Within r²SCAN, HfMoN2O2 (C2/m) is found to have a conduction-band effective mass of 0.79 m0. Within LAK, indium gallium arsenide (In2GaAs3) (#9) is found to have a conduction-band effective mass of 0.05 m0. Within GGA-PBEsol, GaAlNP (Pmc21) is found to have a conduction-band effective mass of 0.22 m0. Within rev-vdW-DF2, ordered SnS0.25Se0.5Te0.25 (#6) is found to have a conduction-band effective mass of 0.22 m0. Ge5STe4 (Cm) was studied in GGA-PBE, where its conduction-band effective mass equals 0.23 m0. Within PBE+D3, ordered Cs0.5K0.5HF2 (#97) is found to have a conduction-band effective mass of 0.54 m0. scandium aluminum nitride (Sc2AlN3) (#139) was studied in revTPSS (remark: doubtful: the gap is so narrow that the bands may be inverted), where its conduction-band effective mass equals 0.20 m0. InAlO3 (R3c) was studied in LAK, where its conduction-band effective mass equals 0.32 m0. A sheet of PdSeO3 (P21/m) (2 layers) was studied in optB88-vdW (remark: doubtful), where its conduction-band effective mass equals 2.19 m0. cesium rubidium tin fluoride (CsRbSnF6) (#156) was studied in GGA-PBEsol, where its conduction-band effective mass equals 0.65 m0. An atomically thin sheet of ordered Cd0.5Mg0.5Cl2 (#12) (3 monolayers) was studied in PBEsol+D3(BJ), where its conduction-band effective mass equals 0.41 m0. Within GGA-PBEsol, ordered Si0.5Ge2.5N4 (#166) is found to have a conduction-band effective mass of 0.40 m0. Within GGA-PBEsol, ordered GeTe0.75Se0.25 (#160) is found to have a conduction-band effective mass of 0.24 m0. TaVMoWO11 (#160) was studied in LDA, where its conduction-band effective mass equals 0.68 m0. LaYSc2O6 (Cm) was studied in LDA, where its conduction-band effective mass equals 1.36 m0. Within GGA-PBE, HfSnSiGeO8 (#82) is found to have a conduction-band effective mass of 0.36 m0. CaMg3H8 (Immm) was studied in GGA-PBE, where its conduction-band effective mass equals 0.45 m0. Ba3SrS6 (Imm2) was studied in PBEsol+D3(BJ), where its conduction-band effective mass equals 0.55 m0. Within LDA, Zr2TiSnN4Cl4 (#42) is found to have a conduction-band effective mass of 0.64 m0. An atomically thin sheet of Sc2Ge2S5 (#164) (2 monolayers) was studied in rev-vdW-DF2, where its conduction-band effective mass equals 0.26 m0. An atomically thin sheet of PbAs2Se2Te2 (#166) (1L nanosheet) was studied in rVV10, where its conduction-band effective mass equals 0.09 m0. Within r²SCAN, indium aluminum gallium nitride (In3Al2GaN6) (#12) (remark: doubtful) is found to have a conduction-band effective mass of 0.31 m0. Within mBJ, ordered Sn0.25Ge0.25Si0.5O2 (#1) is found to have a conduction-band effective mass of 1.01 m0. Within GGA-PBE, ordered PbHf0.25Zr0.25Ti0.5O3 (#44) (remark: doubtful) is found to have a conduction-band effective mass of 1.12 m0.